Simulation summary

r²SCAN predicts that AgRu(PO4)2 (C2/m) (at 600 K) has a lattice thermal conductivity of 1.7 W/(m K), an isotopically pure lattice thermal conductivity of 1.7 W/(m K), a lattice thermal conductivity in 100 nm grains of 1.6 W/(m K), a lattice thermal diffusivity of 0.57 mm²/s, an isochoric heat capacity of 2.89 MJ/(m³ K) and a heat capacity weighted anharmonic linewidth percent of frequency of 6.6. r²SCAN gives plattnerite (PbO₂) (temp. 300 K) a lattice thermal conductivity of 13 W/(m K), an isotopically pure lattice thermal conductivity of 13 W/(m K), a lattice thermal conductivity in 100 nm grains of 9.0 W/(m K), a lattice thermal diffusivity of 5.3 mm²/s, an isochoric heat capacity of 2.40 MJ/(m³ K) and a heat capacity weighted anharmonic linewidth percent of frequency of 1.9. r²SCAN gives Mg₂Pd₃O₈ (C2/m) (temp. 300 K) a lattice thermal conductivity (a) of 14 W/(m K), a lattice thermal conductivity (b) of 35 W/(m K) and a lattice thermal conductivity (c) of 40 W/(m K). r2SCAN+U gives SrMn₆O₁₁ (Cmc2₁) (temp. 300 K) a lattice thermal conductivity of 3.8 W/(m K), an isotopically pure lattice thermal conductivity of 3.8 W/(m K), a lattice thermal conductivity in 100 nm grains of 3.0 W/(m K), a lattice thermal diffusivity of 1.3 mm²/s, an isochoric heat capacity of 2.97 MJ/(m³ K) and a heat capacity weighted anharmonic linewidth percent of frequency of 1.7. r²SCAN predicts that β-Li₃TaO₄ (temp. 300 K) has a lattice thermal conductivity of 3.0 W/(m K), an isotopically pure lattice thermal conductivity of 3.0 W/(m K), a lattice thermal conductivity in 100 nm grains of 2.3 W/(m K), a lattice thermal diffusivity of 0.88 mm²/s, an isochoric heat capacity of 3.35 MJ/(m³ K) and a heat capacity weighted anharmonic linewidth percent of frequency of 4.3. r²SCAN gives LaYS3 (Pnma) (at 600 K) a lattice thermal conductivity of 1.4 W/(m K), an isotopically pure lattice thermal conductivity of 1.4 W/(m K), a lattice thermal conductivity in 100 nm grains of 1.2 W/(m K), a lattice thermal diffusivity of 0.79 mm²/s, an isochoric heat capacity of 1.73 MJ/(m³ K) and a heat capacity weighted anharmonic linewidth percent of frequency of 4.8. r2SCAN+U predicts that VSiO3 (C2/c) (at 300 K) has a lattice thermal conductivity of 20 W/(m K), an isotopically pure lattice thermal conductivity of 20 W/(m K), a lattice thermal conductivity in 100 nm grains of 11 W/(m K), a lattice thermal diffusivity of 7.7 mm²/s, an isochoric heat capacity of 2.59 MJ/(m³ K) and a heat capacity weighted anharmonic linewidth percent of frequency of 0.70. r²SCAN predicts that YScSi2O7 (C2) (at 600 K) has a lattice thermal conductivity of 3.8 W/(m K), an isotopically pure lattice thermal conductivity of 3.8 W/(m K), a lattice thermal conductivity in 100 nm grains of 3.1 W/(m K), a lattice thermal diffusivity of 1.3 mm²/s, an isochoric heat capacity of 3.00 MJ/(m³ K) and a heat capacity weighted anharmonic linewidth percent of frequency of 3.3.